crystal & symmetry & theory & remark & result & lab value \\
\hline
Co2 Lu2 Mn1 & Immm & r2SCAN & - & maximum local magnetic moment 3.55 μ_B; magnetization 0.00 T; absolute spin polarisation at the Fermi level 0.00 %; E(lowest non-FM order) − E(FM) -23 meV per magnetic atom & - \\
B12 Mn1 O54 S11 & P1 & r2SCAN+rVV10 & the magnetic order is undecided & maximum local magnetic moment 0.76 μ_B; magnetization 0.01 T; E(lowest non-FM order) − E(FM) 0.0 meV per magnetic atom & - \\
Cu2 In1 Sc6 & Immm & r2SCAN & the magnetic order is undecided & maximum local magnetic moment 0.08 μ_B; magnetization 0.05 T; absolute spin polarisation at the Fermi level 24 %; E(lowest non-FM order) − E(FM) 1 meV per magnetic atom & - \\
Ag4 F48 Nb1 Ta7 & P1 & r2SCAN+D4 & the magnetic order is undecided & maximum local magnetic moment 0.63 μ_B; magnetization 0.05 T & - \\
La3Co2TlSn6 & Cmmm & r2SCAN+rVV10 & the magnetic order is undecided & maximum local magnetic moment 0.76 μ_B; magnetization 0.06 T; absolute spin polarisation at the Fermi level 20 %; E(lowest non-FM order) − E(FM) 3 meV per magnetic atom & - \\
F48 Ir1 Sb7 Te16 & P1 & r2SCAN+rVV10 & the magnetic order is undecided & maximum local magnetic moment 0.83 μ_B; magnetization 0.02 T; E(lowest non-FM order) − E(FM) 0.0 meV per magnetic atom & - \\
B3 Mn1 V1 & Cmcm & r2SCAN & - & maximum local magnetic moment 2.71 μ_B; magnetization 0.00 T; absolute spin polarisation at the Fermi level 0.00 %; E(lowest non-FM order) − E(FM) -48.3 meV per magnetic atom & - \\
Al1 Mn2 Pt5 & P4/mmm & r2SCAN & - & maximum local magnetic moment 4.15 μ_B; magnetization 0.02 T; absolute spin polarisation at the Fermi level 8 %; E(lowest non-FM order) − E(FM) -72 meV per magnetic atom & - \\
Bi8 Co1 O32 V7 & P1 & r2SCAN & - & maximum local magnetic moment 2.15 μ_B; magnetization 0.00 T; E(lowest non-FM order) − E(FM) -4 meV per magnetic atom & - \\
Se1 Te7 V3 W1 & R3m & r2SCAN+rVV10 & the magnetic order is undecided & maximum local magnetic moment 1.20 μ_B; magnetization 0.04 T; absolute spin polarisation at the Fermi level 66 %; E(lowest non-FM order) − E(FM) 0.0 meV per magnetic atom & - \\
Bi7 Cr1 O48 Ru16 & P$\bar{3}$1m & r2SCAN & - & maximum local magnetic moment 2.46 μ_B; magnetization 0.00 T; absolute spin polarisation at the Fermi level 0.00 %; E(lowest non-FM order) − E(FM) -75.3 meV per magnetic atom & - \\
Sc2FeSi2 & C2/m & r2SCAN & - & maximum local magnetic moment 1.90 μ_B; magnetization 0.00 T; absolute spin polarisation at the Fermi level 0.00 %; E(lowest non-FM order) − E(FM) -69 meV per magnetic atom & - \\
Hf8 O32 W1 Zr7 & P1 & r2SCAN & the magnetic order is undecided & maximum local magnetic moment 0.91 μ_B; magnetization 0.04 T; E(lowest non-FM order) − E(FM) 0.0 meV per magnetic atom & - \\
orthorhombic MnGeN$_2$ & - & r2SCAN & - & maximum local magnetic moment 3.86 μ_B; magnetization 0.00 T; E(lowest non-FM order) − E(FM) -224 meV per magnetic atom & ordered moment = 3.5 μB (for Mn, 298 K) \\
B2 Nb1 Ni2 & I4/mmm & r2SCAN & the magnetic order is undecided & maximum local magnetic moment 0.16 μ_B; magnetization 0.00 T; absolute spin polarisation at the Fermi level 0.00 %; E(lowest non-FM order) − E(FM) -3 meV per magnetic atom & - \\
PbNi(BO3)2 & R-3 & r2SCAN+U+rVV10 & - & maximum local magnetic moment 1.73 μ_B; magnetization 0.00 T; E(lowest non-FM order) − E(FM) -1 meV per magnetic atom & - \\